| formula | space group | case | method | remark | result |
|---|---|---|---|---|---|
| bimolecular gas-phase exchange TiHI3 + SiH4 → TiH2I2 + SiH3I | - | - | transition-state theory with Eckart tunneling on PW6B95-D3(BJ)//ωB97X-D3(BJ) | not checked against measurements | log10 of the high-pressure-limit rate constant (cm³ molecule⁻¹ s⁻¹) at 100 °C -24.9; log10 of the high-pressure-limit rate constant (cm³ molecule⁻¹ s⁻¹) at 200 °C -21.4; log10 of the high-pressure-limit rate constant (cm³ molecule⁻¹ s⁻¹) at 300 °C -19.7; log10 of the high-pressure-limit rate constant (cm³ molecule⁻¹ s⁻¹) at 400 °C -18.7 |
| amorphous gallium zinc oxide with an atomic Ga:Zn ratio of 1:1 | - | Ga atom (bonded to 4 O; 3.77 Å from the defect) at interstitial H (charge -1; as H on metal; nearest metals Ga at 1.6 Å, Zn at 1.7 Å, Zn at 2.7 Å, Ga at 2.7 Å and Ga at 3.2 Å) | HSE06 on r2SCAN geometries | such values missed their lab check; a learned potential made the glass; usually not the lowest form at this charge; includes a lasting rearrangement of the glass | quadrupole interaction constant C_Q of the ⁷¹Ga nucleus 23.3 MHz |
| tetragonal SrTiO3(001) surface with SrO termination, bare to begin with, plus 7.4 adsorbed HCl per nm² | - | lateral cell area of 1.21 nm² | r2SCAN+rVV10 | a rebuilt layer, which a real surface needn't reach | mean QTAIM (Bader) atomic charge of added H bonded to 1 O 0.59 e; average H–O bond length of added H bonded to 1 O 0.971 Å |
| hydroxylated (0001) surface of α-quartz SiO2 (geminal silanols, 9.7 OH/nm²) | - | ordered monolayer of the aminosilane C10H12F5NSi (O-H* + R-SiMe2(NMe2) → O-SiMe2R* + HNMe2, R = pentafluorophenyl), Γ = 3.25 molecules nm⁻², 2/cell | optB88-vdW on rev-vdW-DF2 geometries | not checked against measurements; includes a rearrangement of the surface | per-molecule reaction energy ΔEr (from the uncoated surface and gaseous reactant, ΔEr < 0 favorable) -0.47 eV |
| amorphous Ga-Zn oxide (Ga:Zn = 2:1) | - | Zn atom (bonded to 4 O and 1 H; to 4 O without the defect; 2.19 Å from the defect) at an O vacancy with one H 2.3 Å away (charge -1; as H on metal; the missing O was bonded to 2 Ga and 1 Zn; the metals nearest to the vacant site are Zn at 1.2 Å, Ga at 1.7 Å, Ga at 2.5 Å, Ga at 3.0 Å and Ga at 3.1 Å) | HSE06 on r2SCAN geometries | such values missed their lab check; a learned potential made the glass; metals trap two of the electrons | nuclear quadrupole coupling constant C_Q of ⁶⁷Zn -19.8 MHz |
| non-crystalline Al2O3 carrying 7.2 fluorine atoms per nm² of surface | - | C atom (bonded to H, 2 C and Mg; C-C 1.40 to 1.43 Å, C-Mg 2.42 Å) of intact adsorbed MgCp2, θ = 0.90 nm⁻² | HSE06 ΔSCF on r2SCAN+rVV10 geometries | its lab check passed, but had no case like this; one small patch, and a learned potential made the glass; the surface is metastable, as it has a lower form; partly dissociated, with a bond stretched by over 18%; a bond of the surface opens | C 1s BE (vs. E_vac of the adsorbate-free surface, one-point calibration to experiment) 290.90 eV |
| ZrSi2 | Cmcm, no. 63 | freestanding NW (wire axis ∥ [100], D = 0.59 nm), wire stoichiometry Zr2Si4, 6 atoms in the 1D unit cell, temperature 300 K, axial current flow | PBEsol on rescaled r2SCAN geometries | not checked against measurements | conductance in the ballistic limit (Fermi energy shifted by -0.2 eV) 5.21 G₀; conductance in the ballistic limit (Fermi energy shifted by -0.1 eV) 4.54 G₀; conductance in the ballistic limit (Fermi energy shifted by +0.1 eV) 2.48 G₀; conductance in the ballistic limit (Fermi energy shifted by +0.2 eV) 2.05 G₀ |
| Ir | Fm-3m, no. 225 | cobalt as a solute on the (111) face, unreconstructed stepped (332) surface, 12.5 Å wide terraces, close-packed B steps with triangular microfacets, one first-layer Ir at the terrace center replaced by Co every 8.1 Å parallel to the step | DFT (PBEsol) | converged only to about 0.04 eV | change in work function (Φ − Φ_clean) 0.14 eV |
| VAl3 | I4/mmm, no. 139 | D0₂₂-type, tensile strain along [100] with all other stress components relaxed | r2SCAN meta-GGA | run without spin, though a magnetic state lies lower at the highest stress; past the first instability in r2SCAN | minimum eigenvalue of the acoustic tensor at 13.8% tensile strain 20.7 GPa |
| Ta | Im-3m, no. 229 | Pd interstitial | r2SCAN meta-GGA | - | Bader charge on Pd -1.48 e; magnetic moment on the Pd atom 0 μB; trace of the relaxation volume tensor 23.8 Å³; d_min(Pd-Ta) 2.33 Å |
| first intermediate in the aqueous cleavage of the Si-Si bond of SiH(OH)-SiH2 in the ring SiH(OH)(SiH2)4 (a cluster model of amorphous silicon) by OH⁻ | - | 3 further explicit waters, etchant at 1 mol/L, associative path; at this point: adduct | ωB97M-V/SMD//B3LYP-D4 | - | Wiberg bond order between the central Si and the leaving Si 0.91; IAO atomic charge at the Si centre 0.84 e; IAO-derived partial atomic charge on the Si being displaced 0.12 e |
| gas-phase protolysis Ti(N(CH3)2)2Cl2 + CH3OH → Ti(N(CH3)2)2(CH3O)Cl + HCl | - | - | ωB97M-V//ωB97X-D3(BJ) | - | Eckart tunneling correction factor for the highest transition state at 100 °C 1.2; Eckart tunneling correction factor for the highest transition state at 200 °C 1.1; Eckart tunneling correction factor for the highest transition state at 300 °C 1.1; Eckart tunneling correction factor for the highest transition state at 400 °C 1.1 |